Simulation summary

| Crystal | Symmetry | System | Functional | Remark | Result |
|---|---|---|---|---|---|
| (1 0 0)-oriented tetragonal La-Ir-Sn compound LaIrSn3 surface | I4mm, No. 107 | 7.1 Å slab | optPBE-vdW | doubtful: it includes the strain energy of another functional's geometry | surface energy 0.8 J/m² |
| rhombohedral zirconium niobium telluride Zr3NbTe8 | R-3m, No. 166 | 2D form, 2L | HSE06+D3(BJ) | doubtful | vacuum work function 4.8 eV |
| Mn3Co4Ga | I4/mmm | (100) surface, 7.9 Å film | HSEsol | - | magnetic moment 2.2 Bohr magnetons per atom |
| (0 0 1)-oriented tetragonal Co-Au compound Co8Au surface | I4/mmm, No. 139 | 3.5 Å slab | HISS | - | calculated band-gap energy 0.0 eV |
| rhombohedral Co-Pd-Ni compound CoPd2Ni5 | R3m, No. 160 | - | PBEsol+DMFT | - | maximum long-time d-shell magnetic moment in the paramagnetic phase 1.486 μB; highest instantaneous on-site magnetic moment of the d electrons 1.854 μB |
| orthorhombic hafnium vanadium oxide HfVO4 | Pmc21, No. 26 | - | rSCAN | - | magnetic moment 0.2 Bohr magnetons per atom |
| BaP2O4H4 | P2/c | neutral Ba vacancy, 44-atom cell, from the pure elements | MACE-MPA-0+D3(BJ) (machine-learned potential) | - | formation energy 7.8 eV |
| cubic magnesium nitride | Ia-3, No. 206 | point defect Sr_Mg, 1 out of 24 | r2SCAN+rVV10 | - | substitution energy 1.7 eV |